DFT results

| Compound | Space group | System | Functional | Calculated band gap [eV] | measured |
|---|---|---|---|---|---|
| hexagonal La$_{2}$O$_{3}$ | - | external pressure of 3 GPa | HSE06@PBE | 5.77 | La2O3 (P-3m1) at ambient pressure: band gap 5.5 eV |
| BP | P$\bar{6}$m2, #187 | - | LDA | 0.00 | BP (zinc blende, F-43m): band gap 2.0 eV |
| ordered In$_{0.5}$Ga$_{0.5}$Te | P$\bar{6}$m2, #187 | - | HSE06@PBE | 0.74 | - |
| In$_{5}$Al$_{3}$N$_{4}$P$_{4}$ | P3m1, #156 | (0001) plane strained biaxially by +2% | LDA | 0.00 | - |